Simulation summary

Q: What does r2SCAN give for an In atom (bonded to 6 O; 3.54 Å from the defect) at an O vacancy holding one H (charge +1; as H on metal; the missing O was bonded to 1 In and 2 Ga; nearest metals Ga at 1.9 Å, Ga at 1.9 Å, In at 2.7 Å, Zn at 3.4 Å and In at 3.5 Å) in amorphous In-Ga-Zn-O (In:Ga:Zn = 1:3:2) (remark: not checked against measurements; a learned potential made the glass; without the cell's charged background, about 0.2 eV higher per unit of positive charge; with the core hole its sign may differ)?
A: The initial-state indium 1s core-electron binding energy minus its mean value in the film without defects is 0.02 eV and the In 1s binding energy shift in the initial-state approximation, relative to the same atom without the defect is 0.08 eV.

Q: What does r2SCAN give for an In atom (with a share of the trapped electrons; neighbours O at 2.18, 2.19, 2.22, 2.25 and 2.48 Å; nearest metal In at 2.94 Å; 2.75 Å from the defect) at interstitial H (charge -1; as a hydroxyl; nearest metals Zn at 2.3 Å, Ga at 2.4 Å, Zn at 2.6 Å, Ga at 2.7 Å and Zn at 2.7 Å) in amorphous InGaZnO₄ (a-InGaZnO₄) (remark: not checked against measurements; a learned potential made the glass; the structure isn't a minimum in HSE06; it may ionize in a larger cell; metals trap two of the electrons, and in HSE06 such forms are almost never as stable as charge +1; includes a lasting rearrangement of the glass; without the cell's charged background, about 0.2 eV higher per unit of positive charge; with the core hole its sign may differ)?
A: The initial-state indium 1s core-electron binding energy minus its mean value in the film without defects is 0.04 eV and the In 1s binding energy shift in the initial-state approximation, relative to the same atom without the defect is 0.25 eV.

Q: What does r2SCAN give for an In atom (bonded to 6 O; 3.04 Å from the defect) at interstitial H (charge +1; as a hydroxyl; nearest metals Zn at 2.3 Å, In at 2.4 Å, Ga at 2.5 Å, Zn at 2.7 Å and In at 3.0 Å) in amorphous In-Ga-Zn oxide (In:Ga:Zn = 4:2:3) (remark: not checked against measurements; a learned potential made the glass; includes a lasting rearrangement of the glass; without the cell's charged background, about 0.2 eV higher per unit of positive charge; with the core hole its sign may differ)?
A: The initial-state indium 1s core-electron binding energy minus its mean value in the film without defects is -0.12 eV and the In 1s binding energy shift in the initial-state approximation, relative to the same atom without the defect is -0.06 eV.

Q: What does r2SCAN give for an In atom (bonded to 7 O; to 6 O without the defect; 2.66 Å from the defect) at interstitial H (charge +1; as a hydroxyl; nearest metals In at 2.6 Å, In at 2.7 Å, In at 2.8 Å, Ga at 2.9 Å and In at 3.5 Å) in amorphous In-Ga mixed oxide with a molar In-to-Ga ratio of 3:1 (remark: not checked against measurements; a learned potential made the glass; without the cell's charged background, about 0.2 eV higher per unit of positive charge; with the core hole its sign may differ)?
A: The initial-state indium 1s core-electron binding energy minus its mean value in the film without defects is 0.54 eV and the In 1s binding energy shift in the initial-state approximation, relative to the same atom without the defect is 0.20 eV.

Q: What does r2SCAN give for an In atom (bonded to 5 O; 2.87 Å from the defect) at an O vacancy holding two H (charge 0; as two H on metals; the missing O was bonded to 3 In and 1 Zn; nearest metals In at 2.1 Å, In at 2.2 Å, Zn at 2.3 Å, In at 3.1 Å and In at 3.2 Å) in amorphous In-Ga-Zn-O (In:Ga:Zn = 10:1:1) (remark: not checked against measurements; a learned potential made the glass; with the core hole its sign may differ)?
A: The initial-state indium 1s core-electron binding energy minus its mean value in the film without defects is 0.30 eV and the In 1s binding energy shift in the initial-state approximation, relative to the same atom without the defect is -0.28 eV.

Q: What does r2SCAN give for an In atom (bonded to 5 O; to 6 O without the defect; 2.24 Å from the defect) at an O vacancy (charge 0; the missing O was bonded to 2 In and 1 Ga; nearest metals Ga at 1.6 Å, In at 1.7 Å, In at 2.2 Å, Zn at 3.8 Å and In at 3.9 Å) in amorphous In-Ga-Zn-O (In:Ga:Zn = 2:1:1) (remark: not checked against measurements; a learned potential made the glass; with the core hole its sign may differ)?
A: The initial-state indium 1s core-electron binding energy minus its mean value in the film without defects is 0.60 eV and the In 1s binding energy shift in the initial-state approximation, relative to the same atom without the defect is 0.50 eV.

Task: estimate the r2SCAN result for an In atom (bonded to 5 O; 2.62 Å from the defect) at an O vacancy (charge 0; the missing O was bonded to 3 In and 1 Ga; nearest metals In at 1.4 Å, Ga at 2.1 Å, In at 2.3 Å, In at 2.6 Å and Zn at 3.3 Å) in amorphous In-Ga-Zn oxide (In:Ga:Zn = 3:2:1) (remark: not checked against measurements; a learned potential made the glass; it may ionize in a larger cell; with the core hole its sign may differ).
Answer: initial-state indium 1s core-electron binding energy minus its mean value in the film without defects 0.46 eV and In 1s binding energy shift in the initial-state approximation, relative to the same atom without the defect 0.26 eV

Task: estimate the r2SCAN result for an In atom (bonded to 5 O; to 4 O without the defect; 3.89 Å from the defect) at an O vacancy holding one H (charge -1; as H on metal; the missing O was bonded to 4 In; nearest metals In at 1.8 Å, In at 2.0 Å, In at 2.6 Å, In at 2.8 Å and In at 3.4 Å) in amorphous In-Ga-Zn oxide (In:Ga:Zn = 4:1:1) (remark: not checked against measurements; a learned potential made the glass; it may ionize in a larger cell; metals trap two of the electrons, and in HSE06 such forms are almost never as stable as charge +1; without the cell's charged background, about 0.2 eV higher per unit of positive charge; with the core hole its sign may differ).
Answer: initial-state indium 1s core-electron binding energy minus its mean value in the film without defects -0.07 eV and In 1s binding energy shift in the initial-state approximation, relative to the same atom without the defect -0.02 eV

Task: estimate the r2SCAN result for an In atom (neighbours O at 2.09, 2.12, 2.13, 2.15, 2.24 and 2.32 Å; nearest metal Ga at 2.96 Å) in amorphous In-Ga-Zn-O (In:Ga:Zn = 2:2:1) (defect-free, quenched sample 5) (remark: not checked against measurements; a learned potential made the glass).
Answer: initial-state indium 1s core-electron binding energy minus its mean value in the film without defects -0.48 eV

Q: What does r2SCAN give for an In atom (bonded to 6 O; 2.82 Å from the defect) at interstitial H (charge -1; as a hydroxyl; nearest metals Ga at 2.3 Å, Zn at 2.4 Å, Zn at 2.5 Å, Ga at 2.6 Å and In at 2.8 Å) in amorphous In-Ga-Zn-O (In:Ga:Zn = 1:1:2) (remark: not checked against measurements; a learned potential made the glass; metals trap two of the electrons, and in HSE06 such forms are almost never as stable as charge +1; includes a lasting rearrangement of the glass; without the cell's charged background, about 0.2 eV higher per unit of positive charge; with the core hole its sign may differ)?
A: The initial-state indium 1s core-electron binding energy minus its mean value in the film without defects is -0.35 eV and the In 1s binding energy shift in the initial-state approximation, relative to the same atom without the defect is -0.18 eV.

Task: estimate the r2SCAN result for an In atom (bonded to 5 O; 2.07 Å from the defect) at an O vacancy (charge +2; the missing O was bonded to 1 In and 3 Zn; nearest metals In at 2.1 Å, Zn at 2.3 Å, Zn at 2.7 Å, Zn at 3.1 Å and Zn at 3.2 Å) in amorphous In-Zn mixed oxide with a molar In-to-Zn ratio of 1:3 (remark: not checked against measurements; a learned potential made the glass; without the cell's charged background, about 0.2 eV higher per unit of positive charge; with the core hole its sign may differ).
Answer: initial-state indium 1s core-electron binding energy minus its mean value in the film without defects 0.35 eV and In 1s binding energy shift in the initial-state approximation, relative to the same atom without the defect 0.25 eV

Q: What does r2SCAN give for an In atom (bonded to 5 O; 3.55 Å from the defect) at an O vacancy (charge 0; the missing O was bonded to 1 In, 1 Ga and 2 Zn; nearest metals Zn at 1.7 Å, In at 1.7 Å, Ga at 2.0 Å, Zn at 2.4 Å and Zn at 3.5 Å) in amorphous In-Ga-Zn oxide (In:Ga:Zn = 2:1:3) (remark: not checked against measurements; a learned potential made the glass; it may ionize in a larger cell; includes a lasting rearrangement of the glass; with the core hole its sign may differ)?
A: The initial-state indium 1s core-electron binding energy minus its mean value in the film without defects is -0.47 eV and the In 1s binding energy shift in the initial-state approximation, relative to the same atom without the defect is -0.49 eV.